DFT results

Calculations on orthorhombic GaPaV2O8 (space group Cmmm, No. 65) with r2SCAN meta-GGA yield a hole effective mass along c of 3.4 m_0.

Experimentally, AgInSe2 (I-42d) has a density of 5.82 g/cm³ (chalcopyrite, 298 K) and a bulk modulus of 42 GPa (chalcopyrite). With r2SCAN+rVV10, we obtain for chalcopyrite AgInSe2 (space group I-42d, No. 122) a shear modulus of elasticity of 12.2 GPa, a tensile modulus of 34.1 GPa, a negative ratio of transverse to axial strain of 0.39, a mass per unit volume of 5.72 g/cm3, a K of 53.8 GPa and a universal elastic anisotropy (AU) of 1.0.

With r2SCAN meta-GGA, we obtain for tetragonal Pd9AgBi2 (space group P4/mmm, No. 123) an average QTAIM atomic volume of Pd of 16.4 Å^3, an average QTAIM atomic volume of Ag of 15.5 Å^3 and an average QTAIM atomic volume of Bi of 18.4 Å^3.

Calculations on tetragonal La2Pd4Sn3Bi (space group P-4m2, No. 115) with r2SCAN meta-GGA yield an interband ε2 at 0.5 eV of 71, an interband ε2 at 0.75 eV of 39, an interband ε2 at 1 eV of 26, an interband ε2 at 1.25 eV of 20, an interband ε2 at 1.5 eV of 14 and an interband ε2 at 2 eV of 12.